Calculations on the B(C) defect in β-SiC (q = -1) with HSE06 yield a distance from B to Si (the 4 nearest Si) of 1.90 Å and a stretching force constant between B and Si (the 4 nearest Si) of 13.9 eV/Å².

Calculations on the B(Ge) defect in zinc blende Ge0.5Si0.5 (ordered model, q = -1) with r2SCAN yield a distance from B to Si (the 4 nearest Si) of 2.09 Å and a stretching force constant between B and Si (the 4 nearest Si) of 6.1 eV/Å².